* Mg₃Cd₂Zn₂O₇ (space group Cm), neutral missing Mg atom (v_Mg) (site 1 of 3), 42-atom supercell, elemental reference states: BLYP (remark: doubtful: it includes the strain energy of another functional's geometry) formation energy 8.51 eV
* Sc₂Pt₈As (space group P4/mmm), neutral missing Pt atom (v_Pt) (site 2 of 3), 33-atom supercell, elemental reference states: r²SCAN formation energy 1.94 eV
* Na2SO3 (space group P-3), neutral Na vacancy (site 1 of 3), 36-atom cell, from the pure elements: r²SCAN formation energy 3.94 eV
* PbGeP₂O₈ (space group C2/c), neutral P-on-Ge antisite (P_Ge), 48-atom supercell, elemental reference states: HSE (remark: doubtful: it includes the strain energy of another functional's geometry) formation energy 2.91 eV
* Hf₂ZrCo₂Si₃ (space group Cmcm), neutral missing Si atom (v_Si) (next to 2 Co, 4 Hf and 3 Zr), 48-atom supercell, elemental reference states: r²SCAN formation energy 4.13 eV
* ScAgTe2 (space group R3m), neutral Ag vacancy, 28-atom cell, from the pure elements: HSE (remark: doubtful: it includes the strain energy of another functional's geometry) formation energy 0.69 eV
* TiAl₇ (space group C2/m), neutral missing Al atom (v_Al) (site 2 of 4), 32-atom host supercell, Al-rich regime: r²SCAN formation energy 0.78 eV
* KNa₂LaCl₆ (space group R3), neutral La-on-Na antisite (La_Na) (site 1 of 2), 30-atom supercell, elemental reference states: GGA-PBEsol formation energy 1.32 eV
* Sn₃Ge₉Si₂ (space group P1), neutral Sn-on-Ge antisite (Sn_Ge) (site 5 of 9), 28-atom supercell, elemental reference states: PET-OMat-S (machine-learned potential) formation energy 0.20 eV
* La4Cu3Bi8 (space group P-4m2), neutral Cu vacancy (site 1 of 3), 30-atom cell, from the pure elements: PET-OMAD-S (machine-learned potential) formation energy -0.03 eV
* MgAgF₄ (space group P2₁/c), neutral interstitial H atom (Hᵢ), 24-atom supercell, elemental reference states: DFT-LDA (remark: doubtful: it includes the strain energy of another functional's geometry) formation energy -1.94 eV
* LiScC₂O₆ (space group R3̄), neutral missing O atom (v_O), 30-atom supercell, elemental reference states: GGA-PBEsol formation energy 4.78 eV